First-principles data

Task: estimate the DFT-HSE06 result for H_i near the a-Al₂O₃/a-SiO₂ interface (2.1 Å from interface 1 in a-Al₂O₃, bonded to 1 O for q = +1 and to 2 Al for q = -1) (remark: one site in one model; its depth differs with its charge; this method missed its lab check).
Answer: (+1/-1) charge transition level above the VBM of amorphous Al₂O₃ 3.43 eV, depth of the (+1/-1) defect level below the conduction band edge of amorphous Al₂O₃ 2.01 eV, (+1/-1) charge transition level above the VBM of amorphous SiO₂ 3.95 eV and depth of the (+1/-1) defect level below the conduction band edge of amorphous SiO₂ 3.53 eV